First-principles data

[DFT-r2SCAN] ZnAlAsS (I2_12_12_1): formation energy = -0.77 eV per atom
[DFT-r2SCAN] Zr2AlN (Cmcm): formation energy = -1.21 eV per atom
[DFT-r2SCAN] Bi3MgO6 (R-3): formation energy = -1.47 eV per atom
[DFT-r2SCAN] Ca2PdGe3 (P6/mmm): formation energy = -0.75 eV per atom
[DFT-HSE06] Na2MoO4 (Fd-3m): formation energy = -2.07 eV per atom [expt.: formation enthalpy -368 kcal/mol, or -2.28 eV/atom (298 K)]
[r2SCAN+rVV10] Y3ZrO (P4/mmm): formation energy = -1.19 eV per atom
[DFT-r2SCAN] MgAl (P4/mmm): formation energy = 0.01 eV per atom
[DFT-r2SCAN] CaPtGe2 (Immm): formation energy = -0.79 eV per atom
[DFT-r2SCAN] MgNbAg (P4/nmm): formation energy = 0.13 eV per atom
[rev-vdW-DF2] Bi4O4Se3 (Amm2): formation energy = -0.93 eV per atom
[DFT-r2SCAN] Sr9Cu2Zn4O14 (C2/m): formation energy = -2.38 eV per atom
[optB86b-vdW] HfSiS (P4/nmm): formation energy = -1.23 eV per atom
[DFT-PBEsol] scheelite-type CaZnF4: formation energy = -3.12 eV per atom
[DFT-r2SCAN] Zr8O3N2 (R-3m): formation energy = -1.83 eV per atom
[DFT-r2SCAN] Ti4WC5 (R-3m): formation energy = -0.80 eV per atom
[r2SCAN+rVV10] 2H-YCuO2 (P6_3/mmc): formation energy = -2.61 eV per atom
[r2SCAN+rVV10] ordered Mg0.8Zn0.2Se (P2_1): formation energy = -1.32 eV per atom
[r2SCAN+rVV10] In2MoO6 (P4_2/mnm): formation energy = -1.95 eV per atom
[DFT-r2SCAN] Y2Pt3Cu (P6_3/mmc): formation energy = -1.04 eV per atom
[r2SCAN+rVV10] Li4In4Sn (I4/mmm): formation energy = -0.27 eV per atom
[DFT-r2SCAN] GeSi2O6 (C2/c): formation energy = -2.56 eV per atom
[r2SCAN+rVV10] SrMnS2 (Pnma): formation energy = -1.79 eV per atom
[r2SCAN+U] CrP2O7 (P21/c): formation energy = -2.30 eV per atom
[r2SCAN+rVV10] Zr2RhCu (P2_1/m): formation energy = -0.52 eV per atom
[DFT-r2SCAN] monoclinic LiVO3: formation energy = -2.53 eV per atom
[DFT-HSE06] AgCu2SbS4 (I-42m): formation energy = -0.28 eV per atom
[DFT-r2SCAN] TbOsGa3 (Pm-3m): formation energy = -0.55 eV per atom
[DFT-r2SCAN] Y2Pd2Al (C2/c): formation energy = -0.89 eV per atom
[DFT-r2SCAN] Hf4C3N (Pm-3m): formation energy = -1.36 eV per atom
[r2SCAN+rVV10] AuTh4Se3 (I4/mmm): formation energy = -1.51 eV per atom
[DFT-r2SCAN] Sc2Co2Ni15 (R-3m): formation energy = -0.13 eV per atom
[vdW-DF3-opt2] NbTe2 (P6_3mc): formation energy = -0.44 eV per atom